Simulation summary

Within r²SCAN molecular dynamics, one impact of a neutral 25 eV O atom on pristine monoclinic HfO2(-111) (incident along the normal, on a line that passes 0.80 Å from O 1.2 Å below the top and 1.59 Å from Hf 1.2 Å below the top, slab at 0 K, depths below the host's highest atom, negative above it) (remark: one trajectory, not a mean) is found to have an E_kin,slab(t = 0.5 fs) of 0.00 eV, an E_kin,slab(t = 4.1 fs) of 0.00 eV, an E_kin,slab(t = 7.7 fs) of 0.00 eV, an E_kin,slab(t = 11.3 fs) of 0.01 eV, an E_kin,slab(t = 15 fs) of 0.06 eV and an E_kin,slab(t = 18.7 fs) of 1.44 eV.